formula; symmetry; system; method; remark; ⁹¹Zr quadrupole coupling constant C_Q [MHz]; Voronoi spin population of the atom [electrons]
HfZrO4; Pc; Mg on Hf's site next to interstitial H, polar orthorhombic phase, Hf and Zr in alternate (001) planes, charge 0, spin 1/2, about C1 symmetry, nucleus: Zr with 7 O at 2.02 to 2.28 Å, 2.27 Å from the atom with the most spin; PBEsol on HSE06 geometries; this charge is never the stable one; -30.1; -0.009